ωB97M-V without VV10//ωB97X-D3(BJ) predicts that gaseous NbCl5(AsH3) (name: (arsine)pentachloroniobium) (remark: not checked against measurements) has an isotropic static electronic polarizability of 23.1 Å^3.
ωB97M-V without VV10//ωB97X-D3(BJ) gives gaseous CClI3 (name: chlorotriiodomethane) (remark: not checked against measurements) an isotropic static electronic polarizability of 19.0 Å^3.
ωB97M-V without VV10//ωB97X-D3(BJ) gives gaseous In(EtCp)Me (name: (ethylcyclopentadienyl)(methyl)indium) (remark: not checked against measurements) an isotropic static electronic polarizability of 21.6 Å^3.
ωB97M-V without VV10//ωB97X-D3(BJ) predicts that gaseous ZrCp2Me2 (name: bis(cyclopentadienyl)dimethylzirconium) (remark: not checked against measurements) has an isotropic static electronic polarizability of 25.0 Å^3.